Simulation summary

formula  space group  method  remark  heat of formation [eV atom⁻¹]
GaAl  Cmmm  DFT (r2SCAN)  doubtful: it includes the strain energy of another functional's geometry  0.13
Hg3ZnTe4  Cmmm  DFT-PBEsol  -  -0.08